Calculated properties

At the DFT-r2SCAN level, a S-on-O substitution (S_O) in alpha-quartz SiO2 (net spin 0 μB at charge +2 and 1 μB at charge +1) (remark: it has rearranged away from the named sites; the same atoms are lower as another defect; one vibration describes it poorly; one charge would lose its carrier to a band; from an extrapolated curve; such values missed their lab check) shows a Huang Rhys factor (charge +2, from the geometry of charge +1) of 30.
According to HISS, Au on Si's site next to interstitial H in diamond cubic Si (Fd-3m) (net spin 2 μB at charge 0 and 1 μB at charge -1) (remark: the spin is unsure; one vibration describes it poorly; such values missed their lab check) has a Huang Rhys factor (charge 0, from the geometry of charge -1) of 9.3, an effective phonon energy (charge 0, along the 0/-1 configuration coordinate) of 25 meV, a Huang Rhys factor (charge -1, from the geometry of charge 0) of 12, an effective phonon energy (charge -1, along the 0/-1 configuration coordinate) of 17 meV, an emission width at 0 K (electron capture at charge 0) of 0.06 eV and an emission width at 0 K (hole capture at charge -1) of 0.08 eV.